{"compound": "gaseous Al2(C11H23NO3)2(Me)2 (C11H23NO3 has SMILES COCCN(CC(C)(C)[O-])CC(C)(C)[O-])", "system": "from the crystal with space group P1̄, 1 formula unit per primitive cell", "method": "rev-vdW-DF2", "dipole moment μ [D]": 0.00, "lowest harmonic vibrational wavenumber [cm⁻¹]": 17, "average Al–O bond length [Å]": 1.846, "average Al–C bond length [Å]": 1.986, "average Al–N bond length [Å]": 2.304}
{"compound": "interstitial H in amorphous In-Ti-O with an In/Ti atomic ratio of 5/1", "system": "charge -1, hydroxyl O bonded to In at 2.29, 2.30 and 2.31 Å, next O at 1.52 Å from H", "method": "r2SCAN", "remark": "a learned potential made the glass; this method's wavenumbers just missed their lab check", "harmonic O–H bond-stretching wavenumber [cm⁻¹]": 2662, "bond length d(O-H) [Å]": 1.018, "net atomic charge of H from Bader analysis [e]": 0.62}
{"compound": "wet-etch step in which water cleaves the Ge-O bond of GeF₃-OSi(OH)₃ (cluster model of Ge silicate)", "system": "+3 explicit H2O, pure H2O, associative", "method": "ωB97M-V/SMD//B3LYP-D4", "remark": "this method missed its lab check; in ωB97M-V/SMD it lies below a neighboring minimum, so is no barrier from that side", "Gibbs free energy change at 25 °C from the separated reactants to transition state 4 (H-transfer step) [kJ/mol]": -19.1}
{"compound": "In-Zn-O in the amorphous phase (In:Zn at. ratio 1:1)", "system": "H atom (of a hydroxyl; nearest O at 0.991 and 1.66 Å; its O has Zn at 1.98 Å (which has 3 O), In at 2.30 Å (6 O), Zn at 2.40 Å (5 O)) at interstitial H (charge -1; as a hydroxyl; nearest metals Zn at 2.3 Å, In at 2.5 Å, Zn at 2.5 Å, Zn at 2.7 Å and In at 3.0 Å)", "method": "r2SCAN", "remark": "such values missed their lab check, which had only other elements; a learned potential made the glass; it may ionize in a larger cell; metals trap two of the electrons, and in HSE06 such forms are almost never as stable as charge +1; includes a lasting rearrangement of the glass", "²H C_Q [MHz]": 0.210, "asymmetry parameter η of the electric field gradient tensor": 0.13}
{"compound": "diamond(111), with one H on each top C atom, after adsorbing 1.1 O per nm²", "system": "reaction H2O(g) → O(surface) + H2(g), 0.88 nm² cell", "method": "HSE06//r²SCAN+rVV10", "remark": "r2SCAN+rVV10 missed its lab check on metals", "mean reaction energy between zero coverage and this coverage [eV]": 1.08}
{"compound": "hydroxylated wurtzite ZnO(0001) (5.6 bridging OH/nm²)", "system": "surface Zn atom (bonded to 3 O, and to O of the adsorbate; 1.2 Å below the adsorbate-free surface's top heavy atom; one of 2 alike) beside intact adsorbed H2O2, coverage 0.92 × 10¹⁴ cm⁻²", "method": "r²SCAN+rVV10", "remark": "the slab has an unscreened polarization field; at best metastable, as a reacted form is lower; a bond of the surface opens", "shortest Zn-O bond distance [Å]": 2.00, "longest Zn–O bond length [Å]": 2.02, "length of the Zn-O bond to the adsorbed species [Å]": 2.09}
{"compound": "GaAs", "system": "complex formed by a S substitutional on As and a Ga antisite on the As site (SAs–GaAs), charge +1, spin 1, about Cs symmetry, nucleus: As with 4 Ga at 2.45 to 2.47 Å, 4.02 Å from the atom with the most spin, mean of 2 alike", "method": "HSE06", "remark": "the ground state is unsure", "⁷⁵As nuclear quadrupole coupling constant [MHz]": 16.9, "η_Q": 0.71, "Voronoi spin population of the atom [electrons]": 0.065, "spin-up minus spin-down s occupation in the atom's PAW sphere [electrons]": 0.002, "atomic p spin population ρ_p (PAW sphere) [electrons]": 0.036, "integrated d spin density inside the atomic PAW sphere [electrons]": 0.001}
{"compound": "reaction Ru(CH2CHCHCH2)(PhEt)* → Ru(CH2CHCHCH2)* + PhEt* on Ru(10-15) precovered with 5.9 NH per nm²", "system": "1.69 nm² cell, PhEt: ethylbenzene", "method": "r²SCAN+rVV10//rev-vdW-DF2", "remark": "the same calculation in rev-vdW-DF2 missed its lab check on clean surfaces' barriers; the barrier may be far too high, as the path may not begin at the reactant's lowest pose; the layer rearranges into a higher form than its reference, and a lower one may exist; the search may have missed a lower arrangement of the layer; the clean surface's value is doubtful", "transition-state energy relative to that on the clean surface, both referenced to the gas phase [eV]": 2.80}
{"compound": "reaction Al(Cp)* → Al* + (Cp)* on Al/Ru-terminated RuAl(110)", "method": "optB88-vdW//rev-vdW-DF2", "remark": "the same calculation in rev-vdW-DF2 missed its lab check; an adsorbate's ring lies on the surface, and has nearly left its metal", "activation energy from the adsorbed reactant [eV]": 0.29}
{"compound": "gaseous HfCl4(NH3)", "system": "name: amminetetrachlorohafnium", "method": "binary-encounter-Bethe (BEB) theory on G0W0 levels//ωB97X-D3(BJ)", "remark": "not checked against measurements", "total electron-impact ionization cross section at 100 eV [Å²]": 20.1, "total electron-impact ionization cross section at 200 eV [Å²]": 15.6, "total electron-impact ionization cross section at 500 eV [Å²]": 8.96, "total electron-impact ionization cross section at 1000 eV [Å²]": 5.39}
{"compound": "hexagonal La2O3", "space_group": "P-3m1", "system": "Hf on La's site next to Sr on La's site, charge +1, spin 1/2, about C1 symmetry, nucleus: La with 7 O at 2.33 to 2.75 Å, 2.66 Å from the atom with the most spin", "method": "HSE06", "remark": "a lower, rearranged state exists; the isotropic part lacks core polarization", "smallest-magnitude principal value of the ¹³⁹La hyperfine tensor [MHz]": -10.3, "lanthanum-139 principal hyperfine constant A_2 (second largest in magnitude) [MHz]": -10.4, "lanthanum-139 principal hyperfine constant A_zz (largest in magnitude) [MHz]": 42.2}
{"compound": "Ge(111) surface with each topmost Ge atom bonded to one H atom", "system": "etch step (*Ge)3GeH + Br(g) → (*Ge)3Ge• + HBr(g) (Br• taking H), cell area 1.25 nm²", "method": "rev-vdW-DF2//r²SCAN+rVV10", "remark": "r2SCAN+rVV10 missed its lab check on barriers; no saddle was found; semilocal DFT tends to lower or remove radicals' barriers", "overall energy barrier (largest increase from any state to a subsequent one, including desorption) [eV]": 0.28}
{"compound": "InP", "system": "complex formed by a vacancy on the P sublattice and a Si substitutional on In (VP–SiIn), charge 0, atom: In with 3 P at 2.61 to 2.68 Å and 1 In at 3.04 Å, 2.0 Å from the defect", "method": "HSE06 ΔSCF on r²SCAN geometries", "remark": "such values missed their lab check, which had only other elements; one k-point can split like atoms by about 0.3 eV", "In 3d core-level shift (CLS) referenced to the ideal bulk crystal [eV]": -0.15}
{"compound": "the gas-phase abstraction Sb(N(CH3)2)3 + NH2 → Sb(CH3NCH2)(N(CH3)2)2 + NH3", "method": "ωB97X-D3(BJ)", "298 K reaction entropy at 1 bar [J/(mol K)]": 12.7, "ΣZPE(products) − ΣZPE(reactants) [kJ/mol]": 3.3}
{"compound": "Ga-Zn-O in the amorphous phase (Ga:Zn at. ratio 2:1)", "system": "O atom (bonded to 3 Ga; 3.55 Å from the defect) at interstitial H (charge +1; as a hydroxyl; nearest metals Ga at 2.3 Å, Zn at 2.4 Å, Ga at 2.5 Å, Ga at 2.5 Å and Zn at 2.6 Å)", "method": "r2SCAN", "remark": "not checked against measurements; a learned potential made the glass; without the cell's charged background, about 0.2 eV higher per unit of positive charge; with the core hole its sign may differ", "initial-state oxygen 1s core-electron binding energy minus its mean value in the film without defects [eV]": 0.89, "defect-induced initial-state shift in the O 1s binding energy of the same atom [eV]": 0.19}
{"compound": "GaP", "system": "complex formed by a Cd substitutional on Ga and a Cd substitutional on Ga (CdGa–CdGa), charge -1, spin 1/2, about C2v symmetry, nucleus: Cd with 4 P at 2.48 to 2.52 Å, part of the defect, 2.52 Å from the atom with the most spin, mean of 2 alike", "method": "r²SCAN on HSE06 geometries", "Voronoi spin population of the atom [electrons]": 0.035}